Simulation summary

Calculations on layered hexagonal (held flat) GaN with Gd on 16.7% of the cation sites (clamped to the wurtzite phase's (0001) plane at +3% biaxial strain, one quasi-random Ga40Gd8N48 cell) with DFT-LDA (remark: not checked against measurements) yield an a of 3.360 Å and a c-axis lattice parameter of 4.816 Å.